Computed values

r2SCAN run on a-InGaZnO4 (low density, 5.53 g/cc), In atom (bonded to 4 O; to 5 O without the defect; 3.31 Å from the defect) at an O vacancy with one H 2.7 Å away (charge -1; as H on metal; the missing O was bonded to 2 In and 1 Zn; the metals nearest to the vacant site are Zn at 1.7 Å, In at 1.7 Å, In at 2.3 Å, Zn at 3.2 Å and In at 3.3 Å) (remark: not checked against measurements; a learned potential made the glass; metals trap two of the electrons, and in HSE06 such forms are almost never as stable as charge +1; without the cell's charged background, about 0.2 eV higher per unit of positive charge; with the core hole its sign may differ) finished: initial-state In 1s binding energy relative to the average for indium in the defect-free film = 0.48 eV, In 1s BE shift (initial state only, same atom, defective minus pristine) = -0.01 eV
r2SCAN run on amorphous In-Ga-Zn oxide (In:Ga:Zn = 2:1:3), In atom (bonded to 6 O; 3.69 Å from the defect) at interstitial H (charge -1; as H on metal; nearest metals Zn at 1.5 Å, Zn at 1.8 Å, Zn at 1.9 Å, Zn at 2.9 Å and Zn at 3.4 Å) (remark: not checked against measurements; a learned potential made the glass; usually not the lowest form at this charge; includes a lasting rearrangement of the glass; without the cell's charged background, about 0.2 eV higher per unit of positive charge; with the core hole its sign may differ) finished: initial-state In 1s binding energy relative to the average for indium in the defect-free film = -0.37 eV, In 1s BE shift (initial state only, same atom, defective minus pristine) = 0.35 eV
r2SCAN run on amorphous multicomponent oxide with In, Ga and Zn cations in a mole ratio of 10:1:1, In atom (neighbours O at 1.99, 2.05, 2.06 and 2.07 Å; nearest metal Zn at 3.15 Å; 2.17 Å from the defect) at an O vacancy (charge +2; the missing O was bonded to 4 In; nearest metals In at 2.0 Å, In at 2.2 Å, In at 2.3 Å, In at 2.3 Å and Ga at 3.4 Å) (remark: not checked against measurements; a learned potential made the glass; without the cell's charged background, about 0.2 eV higher per unit of positive charge; with the core hole its sign may differ) finished: initial-state In 1s binding energy relative to the average for indium in the defect-free film = 0.09 eV, In 1s BE shift (initial state only, same atom, defective minus pristine) = 0.65 eV
r2SCAN run on amorphous multicomponent oxide with In, Ga and Zn cations in a mole ratio of 3:2:1, In atom (bonded to 6 O; 3.12 Å from the defect) at interstitial H (charge +1; as a hydroxyl; nearest metals In at 2.4 Å, In at 2.6 Å, Ga at 3.0 Å, In at 3.1 Å and In at 3.3 Å) (remark: not checked against measurements; a learned potential made the glass; without the cell's charged background, about 0.2 eV higher per unit of positive charge; with the core hole its sign may differ) finished: initial-state In 1s binding energy relative to the average for indium in the defect-free film = -0.26 eV, In 1s BE shift (initial state only, same atom, defective minus pristine) = 0.07 eV